Computed values

a calculation of the electrons' pair interaction (RPA screening on LDA's bands) predicts that C40 VSi₂ [P6₄22, hexagonal] has a screened Coulomb repulsion μ of 0.47.